First-principles data

## low-density amorphous InGaZnO$_4$ (4.75 g/cm³), O atom (bonded to 1 In, 1 Ga and 1 Zn at 1.83 to 2.04 Å), pristine, quenched model 3
DFT (r2SCAN) results
remark: such values missed their lab check; a learned potential made the glass
quadrupole coupling C_Q of ¹⁷O: 5.02 MHz
field-gradient asymmetry η: 0.32